Simulation summary

We ran r2SCAN on Hf at the Mo(110)/α-quartz SiO<sub>2</sub>(0001) coincidence interface with O-terminated SiO<sub>2</sub> (1.19 nm² of interface per solute atom, surface cell ratio 17:6, relative rotation 4.7°, residual SiO<sub>2</sub> strain -0.9% / -4.3%) (remark: this method missed its lab check; an idealized interface, with no sites tried inside the SiO2; the partner has distorted; the conductor would break within itself first; the fracture surfaces are metastable; the bare oxygen-rich face may have a lower form) and found that its ΔW<sub>sep</sub> per solute atom (Rice-Wang), solute on the Mo fracture surface, negative for embrittlement is 0.86 eV and its work of separation with solute minus that without, per area (solute on the Mo side of the fracture) is 0.12 J m⁻².
When Al on the Ta site at the (10-12) twin boundary in WC-type TaN (one impurity atom per 0.69 nm²) is calculated with r2SCAN (remark: not checked against measurements), the Rice-Wang embrittlement energy per solute atom, signed negative for embrittlers and positive for cohesion enhancers, solute not redistributed after cleavage is -0.45 eV, the segregation-induced change in ideal work of fracture per unit area, solute staying at its as-cleaved site is -0.10 J m⁻² and the ΔE<sub>seg</sub>,surf vs substitutional site in bulk TaN, as-cleaved solute position, negative if bound is -1.87 eV.
When copper substituting for silicon at the Σ3 (111)[1-10] symmetric tilt grain boundary in fluorite NiSi<sub>2</sub> (one impurity atom per 0.88 nm²) is calculated with r2SCAN (remark: not checked against measurements), the Rice-Wang change in work of separation per solute atom, solute at its most stable site on either fracture surface (negative if embrittling) is -1.40 eV, the change in the Griffith work of interfacial separation due to the solute (most stable site on either fracture surface) is -0.26 J m⁻² and the surface segregation energy from a substitutional site in bulk NiSi<sub>2</sub>, solute at its most stable site on either fracture surface (negative if bound) is 0.16 eV.
When the Ti-for-Ni substitution at the coincidence-type interphase boundary between (110)-oriented NiAl and (0001)-oriented Ru (one solute atom per 0.93 nm², with Ru strained -0.2% and -2.2% to fit a 8:15 surface-cell match at 30° rotation) is calculated with r2SCAN (remark: this method missed its lab check; an idealized interface, with no sites tried inside the Ru; the conductor would break within itself first), the ΔW<sub>sep</sub> per solute atom (Rice-Wang), solute on the NiAl fracture surface, negative for embrittlement is 0.96 eV and the change in interfacial work of separation ΔW<sub>sep</sub> per area, solute on the NiAl side after fracture is 0.17 J m⁻².
When W at the coincidence interface of Rh(111) with Ti(0001) (one solute atom per 1.00 nm², matched at 16:13 surface cells, rotated by 13.9°, Ti strained by 1.6% and 1.6%) is calculated with RPBE (remark: the same calculation in r2SCAN missed its lab check; an idealized interface, with no sites tried inside the Ti; the conductor would break within itself first), the ΔW<sub>sep</sub> per solute atom (Rice-Wang), solute on the Rh fracture surface, negative for embrittlement is -0.52 eV.
We ran r2SCAN on In at the Σ5 (310)[001] symmetric tilt grain boundary in fcc Ir (one solute atom per 0.94 nm²) (remark: only its sign was checked against measurements) and found that its Rice-Wang change in work of separation per solute atom, solute at its most stable site on either fracture surface (negative if embrittling) is -1.54 eV and its change in the Griffith work of interfacial separation due to the solute (most stable site on either fracture surface) is -0.26 J m⁻².
When N-doped Au Σ5 (210)[001] symmetric tilt grain boundary (fcc) (one impurity atom per 0.76 nm²) is calculated with RPBE (remark: only its sign in r2SCAN was checked against measurements), the Rice-Wang embrittlement energy per solute atom, signed negative for embrittlers and positive for cohesion enhancers, solute not redistributed after cleavage is -0.65 eV.
When N solute in the Σ19 (331)/[1-10] symmetrical tilt grain boundary of fcc Cu (one impurity atom per 1.11 nm²) is calculated with RPBE (remark: only its sign in r2SCAN was checked against measurements), the Rice-Wang change in work of separation per solute atom, solute at its most stable site on either fracture surface (negative if embrittling) is -0.44 eV.
We ran RPBE on rhenium at the Σ5 (001) twist grain boundary in face-centered cubic rhodium (one impurity atom per 0.72 nm²) (remark: only its sign in r2SCAN was checked against measurements) and found that its Rice-Wang change in work of separation per solute atom, solute at its most stable site on either fracture surface (negative if embrittling) is -0.16 eV.
When Al-doped Σ3 (111)[1-10] symmetric tilt grain boundary in bcc W (one impurity atom per 0.70 nm²) is calculated with PBEsol (remark: only its sign in r2SCAN was checked against measurements), the Rice-Wang embrittlement energy per solute atom, signed negative for embrittlers and positive for cohesion enhancers, solute not redistributed after cleavage is -1.08 eV.
When Bi at the bcc Mo Σ13 (510)[001] symmetric tilt boundary (one impurity atom per 0.76 nm²) is calculated with r2SCAN (remark: only its sign was checked against measurements), the Rice-Wang embrittlement energy per solute atom, signed negative for embrittlers and positive for cohesion enhancers, solute not redistributed after cleavage is -2.63 eV and the segregation-induced change in ideal work of fracture per unit area, solute staying at its as-cleaved site is -0.55 J m⁻².
We ran r2SCAN on Cl at the coincidence-site interface formed by Ru(0001) and WC-structure TaN(0001) with N termination (1.01 nm² of interface per solute atom, surface cell ratio 16:13, relative rotation 13.9°, residual TaN strain 2.2% / 2.2%) (remark: this method missed its lab check; an idealized interface, with no sites tried inside the TaN; the fracture surfaces are metastable) and found that its ΔW<sub>sep</sub> per solute atom (Rice-Wang), solute on the Ru fracture surface, negative for embrittlement is -4.05 eV and its work of separation with solute minus that without, per area (solute on the Ru side of the fracture) is -0.64 J m⁻².
When V at the [1-100](11-22) STGB in hcp Ru (tilt axis [1-100], boundary plane (11-22)) (one impurity atom per 0.95 nm²) is calculated with PBEsol (remark: only its sign in r2SCAN was checked against measurements), the Rice-Wang change in work of separation per solute atom, solute at its most stable site on either fracture surface (negative if embrittling) is -0.32 eV.
We ran PBEsol on Sn on the Co site at the CSL interface between Si-terminated CoSi<sub>2</sub>(111) and β-Si<sub>3</sub>N<sub>4</sub>(0001) (0.49 nm² of interface per solute atom, surface cell ratio 4:1, relative rotation 0°, residual Si<sub>3</sub>N<sub>4</sub> strain -1.2% / -1.2%) (remark: the same calculation in r2SCAN missed its lab check; an idealized interface, with no sites tried inside the Si3N4; depends on the coverage, as the cell is narrow; the fracture surfaces are metastable) and found that its ΔW<sub>sep</sub> per solute atom (Rice-Wang), solute on the CoSi<sub>2</sub> fracture surface, negative for embrittlement is -1.18 eV.
We ran RPBE on Ni at the coincidence interface of Rh(111) with bcc Ta(110) (one solute atom per 0.75 nm², with Ta strained -0.4% and -2.4% to fit a 6:5 surface-cell match at 19.5° rotation) (remark: the same calculation in r2SCAN missed its lab check; an idealized interface, with no sites tried inside the Ta; the conductor would break within itself first) and found that its ΔW<sub>sep</sub> per solute atom (Rice-Wang), solute on the Ta fracture surface, negative for embrittlement is -0.48 eV.
When interfacial Zn at coincident Mo(110)/Ru(0001) (one solute atom per 1.05 nm², with Ru strained 3% and 0.9% to fit a 15:16 surface-cell match at 24.7° rotation) is calculated with RPBE (remark: the same calculation in r2SCAN missed its lab check; an idealized interface, with no sites tried inside the Ru), the ΔW<sub>sep</sub> per solute atom (Rice-Wang), solute on the Ru fracture surface, negative for embrittlement is -0.52 eV.
When interstitial F at the metastable form of the coincidence interface of C54 TiSi2(001) with N-terminated TiN(111) (one solute atom in 1.38 nm², cells matched 7:19 at the surfaces, in-plane twist 4.2°, TiN strains -3.1% and -3.6%, abc setting ordered shortest to longest) is calculated with PBEsol (remark: the same calculation in r2SCAN missed its lab check; an idealized interface, with no sites tried inside the TiN; the clean interface may be only metastable; the fracture surfaces are metastable; the conductor would break within itself first), the ΔW<sub>sep</sub> per solute atom (Rice-Wang), solute on the TiSi<sub>2</sub> fracture surface, negative for embrittlement is -2.86 eV.
When nickel at the coincidence-lattice interface of iridium (111) with the aluminum-terminated (0001) face of α-phase Al<sub>2</sub>O<sub>3</sub> (0.77 nm² of interface per solute atom, surface cell ratio 3:1, relative rotation 30°, residual Al<sub>2</sub>O<sub>3</sub> strain -1.1% / -1.1%) is calculated with RPBE (remark: the same calculation in r2SCAN missed its lab check; an idealized interface, with no sites tried inside the Al2O3; the cell's two interfaces act on each other across the thin layer), the ΔW<sub>sep</sub> per solute atom (Rice-Wang), solute on the Ir fracture surface, negative for embrittlement is 0.08 eV.
When La at the Mo(001)/TiN(001) coincidence interface (0.79 nm² of interface per solute atom, surface cell ratio 8:9, relative rotation 45°, residual TiN strain -0.7% / -0.7%) is calculated with PBEsol (remark: the same calculation in r2SCAN missed its lab check; an idealized interface, with no sites tried inside the TiN), the ΔW<sub>sep</sub> per solute atom (Rice-Wang), solute on the Mo fracture surface, negative for embrittlement is -2.13 eV.
We ran RPBE on Ta substituting for Al at the coincidence interface of RuAl(110) with O-terminated α-quartz SiO2(0001) (one solute atom per 1.26 nm², matched at 10:6 surface cells, rotated by 0°, SiO2 strained by 1.1% and -1%) (remark: the same calculation in r2SCAN missed its lab check; an idealized interface, with no sites tried inside the SiO2; the partner has distorted; the host has moments that may be an artifact; the interface was relaxed in a higher electronic state; the conductor would break within itself first; the fracture surfaces are metastable; the bare oxygen-rich face may have a lower form) and found that its ΔW<sub>sep</sub> per solute atom (Rice-Wang), solute on the RuAl fracture surface, negative for embrittlement is 0.08 eV.
When Mo on the Ti site at the (131) twin boundary in C54 TiSi<sub>2</sub> (one solute per 0.73 nm² of boundary, lattice parameters ordered a < b < c) is calculated with r2SCAN (remark: not checked against measurements), the Rice-Wang embrittlement energy per solute atom, signed negative for embrittlers and positive for cohesion enhancers, solute not redistributed after cleavage is 0.44 eV, the segregation-induced change in ideal work of fracture per unit area, solute staying at its as-cleaved site is 0.10 J m⁻² and the ΔE<sub>seg</sub>,surf vs substitutional site in bulk TiSi<sub>2</sub>, as-cleaved solute position, negative if bound is 0.51 eV.
When Ti substituting for Sc at the coincidence interface of Al<sub>3</sub>Sc(111) with two sheets of graphene (one solute atom in 0.87 nm², cells matched 3:16 at the surfaces, in-plane twist 30°, graphene strains 1.8% and 1.8%) is calculated with r2SCAN+rVV10 (remark: the same calculation in r2SCAN missed its lab check; an idealized interface, with no sites tried inside the graphene), the ΔW<sub>sep</sub> per solute atom (Rice-Wang), solute on the Al<sub>3</sub>Sc fracture surface, negative for embrittlement is 0.01 eV and the change in interfacial work of separation ΔW<sub>sep</sub> per area, solute on the Al<sub>3</sub>Sc side after fracture is 0.00 J m⁻².
When Hf at the coincidence-site-lattice interface Ru(0001)/β-Si<sub>3</sub>N<sub>4</sub>(0001) (1.58 nm² of interface per solute atom, surface cell ratio 25:3, relative rotation 30°, residual Si<sub>3</sub>N<sub>4</sub> strain 2.6% / 2.6%) is calculated with PBEsol (remark: the same calculation in r2SCAN missed its lab check; an idealized interface, with no sites tried inside the Si3N4; the fracture surfaces are metastable; includes a transfer of charge that parted faces wouldn't have), the ΔW<sub>sep</sub> per solute atom (Rice-Wang), solute on the Si<sub>3</sub>N<sub>4</sub> fracture surface, negative for embrittlement is 0.11 eV.
When interstitial fluorine at the coincidence interface of Al<sub>3</sub>Sc(111) and wurtzite AlN(000-1) with N termination (1.16 nm² of interface per solute atom, surface cell ratio 4:13, relative rotation 13.9°, residual AlN strain 3.2% / 3.2%) is calculated with RPBE (remark: the same calculation in r2SCAN missed its lab check; an idealized interface, with no sites tried inside the AlN; the conductor would break within itself first; the fracture surfaces are metastable), the ΔW<sub>sep</sub> per solute atom (Rice-Wang), solute on the Al<sub>3</sub>Sc fracture surface, negative for embrittlement is -1.08 eV.
When Ru substitution for Si at the (114)[1-10] symmetric tilt GB in C11b-type MoSi<sub>2</sub> (one impurity atom per 0.81 nm²) is calculated with r2SCAN (remark: not checked against measurements; may not be fully relaxed; the host has moments that may be an artifact; the fracture surfaces are metastable), the Rice-Wang change in work of separation per solute atom, solute at its most stable site on either fracture surface (negative if embrittling) is 1.34 eV, the change in the Griffith work of interfacial separation due to the solute (most stable site on either fracture surface) is 0.26 J m⁻² and the surface segregation energy from a substitutional site in bulk MoSi<sub>2</sub>, solute at its most stable site on either fracture surface (negative if bound) is -2.72 eV.
We ran r2SCAN on Ni substituting for Al at the Σ3 (112)[1-10] symmetric tilt grain boundary in L1_2 Al<sub>3</sub>Sc (one impurity atom per 1.64 nm²) (remark: not checked against measurements; the host has moments that may be an artifact; the cut leaves faces that lie above the crystal's plain ones) and found that its Rice-Wang change in work of separation per solute atom, solute at its most stable site on either fracture surface (negative if embrittling) is -0.32 eV, its change in the Griffith work of interfacial separation due to the solute (most stable site on either fracture surface) is -0.03 J m⁻² and its surface segregation energy from a substitutional site in bulk Al<sub>3</sub>Sc, solute at its most stable site on either fracture surface (negative if bound) is -0.53 eV.
When Zr at the Σ3 symmetric tilt boundary with (111) boundary plane and [1-10] tilt axis in fcc Al (one impurity atom per 0.83 nm²) is calculated with PBEsol (remark: only its sign in r2SCAN was checked against measurements; may depend on the cell's size), the Rice-Wang embrittlement energy per solute atom, signed negative for embrittlers and positive for cohesion enhancers, solute not redistributed after cleavage is 0.40 eV.
We ran RPBE on Mn substituting for Cu at the coincidence interface of Al-terminated θ-CuAl2(001) with Ti(0001) (one solute atom per 1.08 nm², with Ti strained 0.1% and -3.6% to fit a 3:15 surface-cell match at 15° rotation) (remark: the same calculation in r2SCAN missed its lab check; an idealized interface, with no sites tried inside the Ti; the partner has distorted; the interface was relaxed in a higher electronic state; the conductor would break within itself first; the fracture surfaces are metastable) and found that its ΔW<sub>sep</sub> per solute atom (Rice-Wang), solute on the Ti fracture surface, negative for embrittlement is 1.03 eV.
We ran r2SCAN on Cu substituting for Al at the coincidence interface of RuAl(110) with Si-terminated 3C-SiC(111) (one solute atom per 1.64 nm², matched at 13:20 surface cells, rotated by 16.1°, SiC strained by 0.8% and -1.3%) (remark: this method missed its lab check; an idealized interface, with no sites tried inside the SiC; the host has moments that may be an artifact; includes a transfer of charge that parted faces wouldn't have) and found that its ΔW<sub>sep</sub> per solute atom (Rice-Wang), solute on the SiC fracture surface, negative for embrittlement is 2.05 eV and its change in interfacial work of separation ΔW<sub>sep</sub> per area, solute on the SiC side after fracture is 0.20 J m⁻².
When Cr at the Ru/TiN coincidence phase boundary, (0001) plane of Ru against the N-terminated (111) plane of TiN (1.01 nm² of interface per solute atom, surface cell ratio 16:13, relative rotation 13.9°, residual TiN strain 0.3% / 0.3%) is calculated with r2SCAN (remark: this method missed its lab check; an idealized interface, with no sites tried inside the TiN), the ΔW<sub>sep</sub> per solute atom (Rice-Wang), solute on the TiN fracture surface, negative for embrittlement is -0.44 eV and the change in interfacial work of separation ΔW<sub>sep</sub> per area, solute on the TiN side after fracture is -0.07 J m⁻².
We ran RPBE on Cu substituting for Mo at the tetragonal MoSi<sub>2</sub>(110)/Ta-terminated WC-type TaN(0001) coincidence interface (0.71 nm² of interface per solute atom, surface cell ratio 4:9, relative rotation 0.1°, residual TaN strain 2.8% / 2.5%) (remark: the same calculation in r2SCAN missed its lab check; an idealized interface, with no sites tried inside the TaN; the conductor would break within itself first) and found that its ΔW<sub>sep</sub> per solute atom (Rice-Wang), solute on the MoSi<sub>2</sub> fracture surface, negative for embrittlement is -0.58 eV.